DFT results

formula	space group	functional	remark	E$_{mix}$ (ref. V$_{4}$W$_{3}$ and Nb$_{4}$W$_{3}$, both R$\bar{3}$m) [meV atom⁻¹]
NbV7W6	Pm	mBEEF	doubtful: it includes the strain energy of another functional's geometry	12.27
intermetallic Nb$_{3}$VW$_{3}$	Cm	PET-MAD-S 1.6 (machine-learned potential)	-	24.48